Computed values

crystal  space group  theory  result
InGa3PSb3  Cm  PBEsol  density 5.393 g/cm³; mean NN distance 2.534 angstrom; lattice constant a 14.25 angstrom; b 4.266 angstrom; cell length c 7.405 angstrom; β angle of the conventional unit cell 99.97 °
Fe2Co3  I4/mmm  PBE  density 8.429 g/cm³; mean NN distance 2.431 angstrom; lattice constant a 2.833 angstrom; cell length c 14.16 angstrom; average nearest-neighbor distance around Co (CN = 12) 2.581 angstrom
ordered PdSi0.75Ge0.25  Pm  PBEsol  density 8.135 g/cm³; mean NN distance 2.440 angstrom; lattice constant a 5.591 angstrom; b 3.477 angstrom; cell length c 6.117 angstrom; β angle of the conventional unit cell 90.02 °
ordered Na0.5Li0.5C  Imm2  r²SCAN  density 1.482 g/cm³; mean NN distance 1.822 angstrom; average nearest-neighbor distance around Li (CN = 7) 2.596 angstrom; average nearest-neighbor distance around Na (CN = 7) 2.562 angstrom
TlZn  Amm2  PBEsol  density 9.945 g/cm³; mean NN distance 2.909 angstrom; average nearest-neighbor distance around Tl (CN = 12) 3.217 angstrom; average nearest-neighbor distance around Zn (CN = 12) 3.217 angstrom
MgCdZn2Si2O8  C2/m  r²SCAN  density 5.262 g/cm³; mean NN distance 1.799 angstrom; lattice constant a 10.03 angstrom; b 5.871 angstrom; cell length c 5.868 angstrom; β angle of the conventional unit cell 124.4 °
Mg6TeSeO12  R-3  PBEsol  density 4.217 g/cm³; mean NN distance 1.915 angstrom; lattice constant a 8.489 angstrom; cell length c 10.31 angstrom; average nearest-neighbor distance around Te (CN = 6) 1.922 angstrom; average nearest-neighbor distance around Se (CN = 6) 1.824 angstrom
NaLiCl2  P4/mmm  r²SCAN  density 2.141 g/cm³; mean NN distance 2.693 angstrom; average nearest-neighbor distance around Na (CN = 6) 2.694 angstrom; average nearest-neighbor distance around Li (CN = 6) 2.694 angstrom
Mg2GeSnN4  Pc  PBE  density 4.664 g/cm³; mean NN distance 1.983 angstrom; lattice constant a 5.383 angstrom; b 6.819 angstrom; cell length c 5.743 angstrom; β angle of the conventional unit cell 90.02 °
GaBAl6N8  Pm  PBEsol  density 3.680 g/cm³; mean NN distance 1.809 angstrom; lattice constant a 5.305 angstrom; b 3.067 angstrom; cell length c 9.830 angstrom; β angle of the conventional unit cell 90.34 °
Sr4Ca4SnGe3  Pm  PBEsol  density 3.803 g/cm³; mean NN distance 3.130 angstrom; lattice constant a 8.108 angstrom; b 4.975 angstrom; cell length c 9.173 angstrom; β angle of the conventional unit cell 90.67 °
Ga10SbP7As2  Pm  PBEsol  density 4.610 g/cm³; mean NN distance 2.372 angstrom; lattice constant a 6.789 angstrom; b 3.933 angstrom; cell length c 16.15 angstrom; β angle of the conventional unit cell 97.96 °